Compound & Symmetry & System & Functional & Remark & Result \\
\hline
monoclinic HfO2 & P21/c & Co on Hf's site, charge -2, spin 3/2, about C1 symmetry, nucleus: O with 2 Hf at 1.97 to 2.06 Å and 1 Co at 2.06 Å, 2.06 Å from the atom with the most spin & r2SCAN on HSE06 geometries & in a test radical the isotropic part was over 25% off the all-electron value & isotropic ¹⁷O hyperfine coupling a -14.9 MHz; axial ¹⁷O hyperfine coupling b (A∥ = a + 2b) -2.78 MHz \\
alpha-quartz SiO2 & P3221 & Al on Si's site next to a vacancy of O, charge 0, spin 1/2, about C1 symmetry, nucleus: O with 2 Si at 1.60 to 1.62 Å, 1.6 Å from the atom with the most spin, the higher in isotropic coupling's size of 2 such & r2SCAN on HSE06 geometries & this charge is never the stable one; in a test radical the isotropic part was over 25% off the all-electron value & isotropic ¹⁷O hyperfine coupling a -76.8 MHz; axial ¹⁷O hyperfine coupling b (A∥ = a + 2b) -8.79 MHz \\
alpha-Al2O3 & R-3c & vacancy of Al, charge +2, spin 3/2, about C1 symmetry, nucleus: O with 4 Al at 1.88 to 2.04 Å, 5.12 Å from the atom with the most spin & DD-PBE0 on HSE06 geometries & a lower, rearranged state exists; the state is in doubt & isotropic ¹⁷O hyperfine coupling a -10.2 MHz; axial ¹⁷O hyperfine coupling b (A∥ = a + 2b) -9.36 MHz; net spin on the atom (in its Voronoi cell) 0.158 electrons \\
InGaZnO$_{4}$ (indium gallium zinc oxide) & P2/m & defect pair of zinc on the gallium site and zinc on the gallium site, Ga and Zn ordered in rows, charge 0, spin 1, about C2h symmetry, nucleus: O with 1 Zn at 1.93 Å and 3 In at 2.17 to 2.20 Å, 2.92 Å from the atom with the most spin, mean of 2 alike & DD-PBE0 on HSE06 geometries & - & isotropic ¹⁷O hyperfine coupling a -3.46 MHz; axial ¹⁷O hyperfine coupling b (A∥ = a + 2b) -3.45 MHz; quadrupole coupling eQVzz/h of ¹⁷O -0.99 MHz; net spin on the atom (in its Voronoi cell) 0.041 electrons \\